DFT results

A substitutional Au impurity in diamond cubic Si (charge +1, spin 1, about Cs symmetry) was studied in PBEsol on HSE06 geometries (remark: the ground state is unsure), where its spin population summed over all Au atoms equals 0.28 electrons and its spin population summed over all Si atoms equals 1.72 electrons.